DFT results

Pb3HgSeTe3 (Amm2) was studied in DFT-HSE06, where its unit-cell parameter a equals 4.554 Å, its b lattice parameter equals 12.21 Å, its lattice parameter c equals 9.713 Å, its ρ equals 7.897 g cm⁻³ and its mean nearest-neighbour distance equals 2.902 Å.
Within DFT-PBEsol, CuAu-ordered Ga₀.₅Al₀.₅N (P = 12 GPa) is found to have a unit-cell parameter a of 3.086 Å, a lattice parameter c of 4.339 Å, a ρ of 5.011 g cm⁻³, a mean nearest-neighbour distance of 1.874 Å, a minimum distance from Ga to its nearest neighbors of 1.912 Å and a distance from Ga to its farthest first-shell neighbor of 1.912 Å.